Within LAK ΔSCF on r²SCAN geometries, the nearest metal to an H on metal at interstitial H (charge -1) in amorphous InGaZnO₄ generated with a cooling rate of 3 K/ps (remark: not checked against measurements; a learned potential made the glass; some sites include a lasting rearrangement of the glass; most sites probably have a lower form) is found to have a Ga 2p XPS BE shift variability between sites where the probed atom is Ga (1 SD, n = 6) of 0.13 eV.